[DFT (r2SCAN)] Ti3VC2(010) surface (space group No. 74), terminated by Ti over TiVC2: sphere-integrated magnetic moment of the topmost vanadium atoms = 0.46 Bohr magnetons
[r2SCAN+U] inverse spinel nickel gallate(100) surface (space group No. 91), terminated by half a layer of O over half a layer of Ga2O2 and NiGa3O4: sphere-integrated magnetic moment of the topmost nickel atoms = 1.65 Bohr magnetons
[r2SCAN+U] Ba2YFe3O8 (space group P4/mmm), (102) surface, ending in half a plane of FeO over Ba: sphere-integrated magnetic moment of the topmost iron atoms = 3.38 Bohr magnetons
[r2SCAN+rVV10] ThBi(100) surface (space group No. 221), terminated by half a layer of Th over Bi: sphere-integrated magnetic moment of the topmost thorium atoms = 0.38 Bohr magnetons
[DFT (r2SCAN)] YTiGe(103) surface (space group No. 139), terminated by half a layer of Ti over Ge: sphere-integrated magnetic moment of the topmost titanium atoms = 1.11 Bohr magnetons
[r2SCAN+U] NiSnTeO6(0001) surface (space group No. 163), terminated by half a layer of NiTe over 3 O: sphere-integrated magnetic moment of the topmost nickel atoms = 1.63 Bohr magnetons
[DFT (r2SCAN)] Co3Ge4(010) surface (space group No. 12), terminated by Co3Ge4 over Co3Ge4: sphere-integrated magnetic moment of the topmost cobalt atoms = 1.45 Bohr magnetons
[DFT (r2SCAN)] Cu3Ga2(SeO3)6(001) surface (space group No. 14), terminated by O (out of SeO) over half a layer of O, Se (out of SeO) and 2 O: sphere-integrated magnetic moment of the topmost copper atoms = 0.64 Bohr magnetons
[DFT (r2SCAN)] Ba2TmCu3O6(103) surface (space group No. 123), terminated by O over O and O (remark: 4f moments left out): sphere-integrated magnetic moment of the topmost copper atoms = 0.32 Bohr magnetons
[DFT (r2SCAN)] Co4Ni(101) surface (space group No. 87), terminated by Co over Co and Ni: sphere-integrated magnetic moment of the topmost cobalt atoms = 2.11 Bohr magnetons, sphere-integrated magnetic moment of the topmost nickel atoms = 0.77 Bohr magnetons
[r2SCAN+U] K2NaMoF6(110) surface (space group No. 225), terminated by 2 F over K2NaMoF2: sphere-integrated magnetic moment of the topmost molybdenum atoms = 1.66 Bohr magnetons
[r2SCAN+U] Ba2FeO4 (space group P21/c), (010) surface, ending in BaO over BaO: sphere-integrated magnetic moment of the topmost iron atoms = 3.01 Bohr magnetons
[r2SCAN+rVV10] copper hydroxyfluoride (Cu(OH)F) (space group No. 14), (11-1) surface plane, terminated by F over Cu: sphere-integrated magnetic moment of the topmost copper atoms = 0.69 Bohr magnetons
[r2SCAN+rVV10] C4H14MnN8O6(111) surface (space group No. 2), terminated by H (out of CH3N) over O, half a layer of H, half a layer of H, half a layer of H, O, N, CH2N (out of CH3N) and CH: sphere-integrated magnetic moment of the topmost manganese atoms = 4.17 Bohr magnetons
[DFT (r2SCAN)] PrMnB4 (space group Pbam), (110) surface, ending in PrB over B (remark: 4f moments left out): sphere-integrated magnetic moment of the topmost manganese atoms = 2.40 Bohr magnetons
[r2SCAN+U] La3MnGa5O14(10-10) surface (space group No. 150), terminated by O over La: sphere-integrated magnetic moment of the topmost manganese atoms = 2.59 Bohr magnetons